{"compound": "Y3LaSe4", "space_group": "Pm-3m, no. 221", "system": "zirconium dopant on a lanthanum site (Zr_La), site fraction 1/4", "method": "LDA", "energy of substitution [eV]": 1.3}
{"compound": "TaW", "space_group": "Cmmm", "system": "(100) surface, 9.6 Å film", "method": "PW91", "electronic density of states near the Fermi level (within about 0.2 eV) [states/eV per atom]": 1.231}
{"compound": "zinc-blende aluminium phosphide", "space_group": "F-43m, no. 216", "experimental value": "smallest direct gap = 3.62 eV", "method": "PBE+D3", "calculated Eg^dir [eV]": 3.658}
{"compound": "LiSb", "space_group": "P4/mmm, no. 123", "system": "neutral antimony-on-lithium antisite defect (Sb_Li), 32-atom cell, Li-rich growth conditions", "method": "PBEsol", "remark": "doubtful", "E_f [eV]": 2.7}